{"formula": "a bilayer of GaSe-type GaInTe2 (Te-In-Ga-Te from the bottom) on GaSe-type GaInTe2 (Te-Ga-In-Te from the bottom) in AbbA AccA stacking", "case": "sites lettered from the bottom, anions in capitals", "xc": "LDA", "remark": "not checked against measurements", "E − E(AbbA BaaB) [meV per unit cell]": 87.61, "spacing of the atomic planes bounding the van der Waals gap [Å]": 4.046}
{"formula": "bilayer of GaSe-type GaInSe2 (Se-In-Ga-Se from the bottom) on GaSe-type GaInSe2 (Se-Ga-In-Se from the bottom) midway between AbbA BaaB and AbbA CbbC stacking", "case": "sites lettered from the bottom, anions in capitals", "xc": "HSE06-D3(BJ) on r2SCAN+rVV10 geometries", "remark": "not checked against measurements; sensitive to the layer spacing, which this method didn't relax", "E − E(AbbA BaaB) [meV per unit cell]": 21.75}